rock-salt TiN (Fm-3m), Zr on Ti's site
functional: r2SCAN
remark: not checked against measurements
relaxation volume: 5.8 Å³
slope of the formation energy with tensile biaxial strain in the (001) plane: -169 meV/%
slope of the formation energy with tensile strain under uniaxial stress along [100]: -69 meV/%

rock-salt magnesia, interstitial Ga atom (Ga_i), at the lowest point of the migration energy curve
functional: HSE06
remark: a rival form or path lies close; not checked against measurements
relaxation volume (charge +3, Fermi level at the valence band top): 30.2 Å³
relaxation volume (charge +3, Fermi level at the conduction band bottom): 61.1 Å³

diamond (carbon), Al–vacancy pair (V_C–Al_C), most stable geometry for each charge state
functional: HSE06
relaxation volume (charge 0): 4.8 Å³
slope of the formation energy with tensile biaxial strain in the (001) plane (charge 0, minimum over orientations): -307 meV/%
slope of the formation energy with tensile biaxial strain in the (001) plane (charge 0, maximum over orientations): -222 meV/%
slope of the formation energy with tensile strain under uniaxial stress along [110] (charge 0, minimum over orientations): -268 meV/%
slope of the formation energy with tensile strain under uniaxial stress along [110] (charge 0, maximum over orientations): -19 meV/%

NiAl3 (Pnma), interstitial Cl atom (Cl_i)
functional: r2SCAN
remark: a host atom left its site as it relaxed
relaxation volume (192-site supercell): 21.6 Å³
distance from the defect atom to the nearest Al atom: 2.25 Å

LiAl3 (Pm-3m), interstitial O atom (O_i)
functional: r2SCAN
relaxation volume (216-site supercell): 9.2 Å³
distance from the defect atom to the nearest Al atom: 1.83 Å
Bader charge of the O defect atom: -1.91 e

nickel monoaluminide (NiAl) (Pm-3m), Ni-site Ti (Ti_Ni)
functional: r2SCAN
remark: it's magnetic in only some functionals
relaxation volume (216-site supercell): 9.9 Å³
distance from the defect atom to the nearest Al atom: 2.60 Å
Bader charge of the Ti defect atom: 0.84 e
local magnetic moment of the Ti defect atom along the cell's: 0.91 μB

niobium metal (Nb) (Im-3m), interstitial C atom (C_i), most stable position, C coordination: 6 Nb
functional: r2SCAN
remark: rough, from a coarse k-mesh
relaxation volume: 8.9 Å³

zinc-blende AlAs (F-43m), C on As's site next to a vacancy of As, in its lowest form at each charge
functional: HSE06
remark: not checked against measurements
relaxation volume (charge 0): -41.1 Å³
slope of the formation energy with tensile biaxial strain in the (001) plane (charge 0, minimum over orientations): 163 meV/%
slope of the formation energy with tensile biaxial strain in the (001) plane (charge 0, maximum over orientations): 224 meV/%
slope of the formation energy with tensile strain under uniaxial stress along [110] (charge 0, minimum over orientations): 38 meV/%
slope of the formation energy with tensile strain under uniaxial stress along [110] (charge 0, maximum over orientations): 137 meV/%

diamond-cubic Ge (Fd-3m), B on Ge's site next to interstitial O, in its lowest form at each charge
functional: r2SCAN
relaxation volume (charge -1, Fermi level at the valence band top): -4.2 Å³
relaxation volume (charge -1, Fermi level at the conduction band bottom): -11.6 Å³
slope of the formation energy with tensile biaxial strain in the (001) plane (charge -1, Fermi level at the valence band top, minimum over orientations): 14 meV/%
slope of the formation energy with tensile biaxial strain in the (001) plane (charge -1, Fermi level at the valence band top, maximum over orientations): 30 meV/%
slope of the formation energy with tensile strain under uniaxial stress along [110] (charge -1, Fermi level at the valence band top, minimum over orientations): -40 meV/%
slope of the formation energy with tensile strain under uniaxial stress along [110] (charge -1, Fermi level at the valence band top, maximum over orientations): 55 meV/%

Ni5Al3 (Cmmm), interstitial O, with the a axis shorter than b
functional: r2SCAN
relaxation volume (192-site supercell): 12.1 Å³
distance from the defect atom to the nearest Al atom: 1.73 Å

α-aluminum oxide (R-3c), F–C complex (F_O–C_Al), most stable geometry for each charge state
functional: HSE06
remark: not checked against measurements
relaxation volume (charge +2, Fermi level at the valence band top): 3.3 Å³
relaxation volume (charge +2, Fermi level at the conduction band bottom): 19.7 Å³
slope of the formation energy with tensile biaxial strain in the (001) plane (charge +2, Fermi level at the valence band top): 202 meV/%
slope of the formation energy with tensile strain under uniaxial stress along [100] (charge +2, Fermi level at the valence band top, minimum over orientations): 62 meV/%
slope of the formation energy with tensile strain under uniaxial stress along [100] (charge +2, Fermi level at the valence band top, maximum over orientations): 86 meV/%

hcp titanium, substitutional Ru dopant (Ru_Ti)
functional: PBEsol
remark: this method missed its lab check
relaxation volume: -4.6 Å³
slope of the formation energy with tensile biaxial strain in the (001) plane: 21 meV/%
slope of the formation energy with tensile strain under uniaxial stress along [100] (minimum over orientations): -78 meV/%
slope of the formation energy with tensile strain under uniaxial stress along [100] (maximum over orientations): 48 meV/%

4H-silicon carbide (P6_3mc), interstitial Zn atom (Zn_i), at the lowest point of the migration energy curve
functional: PBEsol
remark: not checked against measurements
relaxation volume (charge +2, Fermi level at the valence band top): 12.4 Å³
relaxation volume (charge +2, Fermi level at the conduction band bottom): 12.8 Å³

monoclinic zirconium dioxide, vacancy–Sn complex (V_Zr–Sn_Zr), at the lowest point of the migration energy curve
functional: r2SCAN
remark: a rival form or path lies close; an unsure charge correction; not checked against measurements
relaxation volume (charge -4, Fermi level at the valence band top): 9.7 Å³
relaxation volume (charge -4, Fermi level at the conduction band bottom): 9.3 Å³

anatase titania (I4_1/amd), H–Mg complex (H_i–Mg_Ti), most stable geometry for each charge state
functional: r2SCAN
remark: not checked against measurements
relaxation volume (charge -1, Fermi level at the valence band top): 4.4 Å³
relaxation volume (charge -1, Fermi level at the conduction band bottom): 4.9 Å³
slope of the formation energy with tensile biaxial strain in the (001) plane (charge -1, Fermi level at the valence band top): -151 meV/%
slope of the formation energy with tensile strain under uniaxial stress along [100] (charge -1, Fermi level at the valence band top, minimum over orientations): -87 meV/%
slope of the formation energy with tensile strain under uniaxial stress along [100] (charge -1, Fermi level at the valence band top, maximum over orientations): -35 meV/%

hexagonal gallium(III) nitride, N-site Ge (Ge_N), most stable geometry for each charge state
functional: r2SCAN
remark: not checked against measurements
relaxation volume (charge -1, Fermi level at the valence band top): 19.3 Å³
relaxation volume (charge -1, Fermi level at the conduction band bottom): 13.6 Å³
slope of the formation energy with tensile biaxial strain in the (001) plane (charge -1, Fermi level at the valence band top): -323 meV/%
slope of the formation energy with tensile strain under uniaxial stress along [100] (charge -1, Fermi level at the valence band top): -109 meV/%

zinc-blende SiGe (F-43m), Zn on Si's site, an ordered alloy, in its lowest form at each charge
functional: r2SCAN
remark: not checked against measurements
relaxation volume (charge -1, Fermi level at the valence band top): 2.5 Å³
relaxation volume (charge -1, Fermi level at the conduction band bottom): 5.3 Å³
slope of the formation energy with tensile biaxial strain in the (001) plane (charge -1, Fermi level at the valence band top): -17 meV/%
slope of the formation energy with tensile strain under uniaxial stress along [110] (charge -1, Fermi level at the valence band top, minimum over orientations): -34 meV/%
slope of the formation energy with tensile strain under uniaxial stress along [110] (charge -1, Fermi level at the valence band top, maximum over orientations): 17 meV/%

wurtzite aluminum nitride, interstitial Cr atom (Cr_i), at the lowest point of the migration energy curve
functional: r2SCAN
remark: a rival form or path lies close; not checked against measurements
relaxation volume (charge +3, Fermi level at the valence band top): 10.9 Å³
relaxation volume (charge +3, Fermi level at the conduction band bottom): 31.2 Å³

α-molybdenum disilicide, Mo-site Y (Y_Mo)
functional: RPBE
remark: not checked against measurements
relaxation volume: 14.7 Å³
slope of the formation energy with tensile biaxial strain in the (001) plane: -232 meV/%
slope of the formation energy with tensile strain under uniaxial stress along [100]: -87 meV/%

titanium trialuminide (Al3Ti) (I4/mmm), Al vacancy (V_Al), site with mult. 2, site symm. 4/mmm, Al3Ti-type (D0_22) structure
functional: r2SCAN
relaxation volume (108-site supercell): -1.8 Å³

B20 CoSi (P213), Zr on Co's site
functional: r2SCAN
remark: not checked against measurements
relaxation volume: 17.8 Å³
local moment on the solute: 0.2 μB
change in the total moment from the defect: 2.2 μB
slope of the formation energy with tensile biaxial strain in the (001) plane: -339 meV/%
slope of the formation energy with tensile strain under uniaxial stress along [100]: -122 meV/%

bixbyite indium(III) oxide (Ia-3), vacancy–C complex (V_O–C_O), most stable geometry for each charge state
functional: r2SCAN
remark: not checked against measurements
relaxation volume (charge 0): 8.6 Å³
slope of the formation energy with tensile biaxial strain in the (001) plane (charge 0, minimum over orientations): -151 meV/%
slope of the formation energy with tensile biaxial strain in the (001) plane (charge 0, maximum over orientations): -48 meV/%
slope of the formation energy with tensile strain under uniaxial stress along [110] (charge 0, minimum over orientations): -60 meV/%
slope of the formation energy with tensile strain under uniaxial stress along [110] (charge 0, maximum over orientations): -9 meV/%

RuAl (Pm-3m), Rh on Ru's site
functional: r2SCAN
relaxation volume (216-site supercell): -0.3 Å³
distance from the defect atom to the nearest Al atom: 2.59 Å
Bader charge of the Rh defect atom: -2.01 e

baddeleyite-type hafnia, interstitial Ca atom (Ca_i), at the lowest point of the migration energy curve
functional: PBEsol
remark: a rival form or path lies close; not checked against measurements
relaxation volume (charge +2, Fermi level at the valence band top): 13.8 Å³
relaxation volume (charge +2, Fermi level at the conduction band bottom): 16.8 Å³

zirconium trialuminide (Al3Zr) (Pm-3m), Zr vacancy (V_Zr)
functional: r2SCAN
relaxation volume (108-site supercell): -7.0 Å³

fcc iridium, interstitial He atom (He_i), at the lowest point of the migration energy curve
functional: RPBE
remark: the same calculation in PBEsol missed its lab check
relaxation volume: 8.1 Å³

Cu (Fm-3m), interstitial C
functional: r2SCAN
relaxation volume (216-site supercell): 9.6 Å³
distance from the defect atom to the nearest Cu atom: 1.91 Å
Bader charge of the C defect atom: -1.01 e

ZB gallium(III) arsenide, interstitial O atom (O_i), at the lowest point of the migration energy curve
functional: r2SCAN
remark: this method missed its lab check
relaxation volume (charge 0): 13.3 Å³

rock-salt titanium monocarbide (Fm-3m), Ti-site Zr (Zr_Ti)
functional: r2SCAN
remark: not checked against measurements
relaxation volume: 6.4 Å³
slope of the formation energy with tensile biaxial strain in the (001) plane: -158 meV/%
slope of the formation energy with tensile strain under uniaxial stress along [100]: -64 meV/%

Al2Lu (Fd-3m), interstitial Al, in an open site, not as a dumbbell, lowest such form found
functional: r2SCAN
relaxation volume (96-site supercell): 26.1 Å³

aluminum (Al) (Fm-3m), substitutional Zn dopant (Zn_Al)
functional: RPBE
remark: the same calculation in PBEsol missed its lab check
relaxation volume: -0.8 Å³
slope of the formation energy with tensile biaxial strain in the (111) plane: 4 meV/%
slope of the formation energy with tensile strain under uniaxial stress along [100]: 1 meV/%

rock-salt tantalum monocarbide (Fm-3m), Ta-site Y (Y_Ta)
functional: PBEsol
remark: not checked against measurements
relaxation volume: 6.3 Å³
slope of the formation energy with tensile biaxial strain in the (001) plane: -225 meV/%
slope of the formation energy with tensile strain under uniaxial stress along [100]: -97 meV/%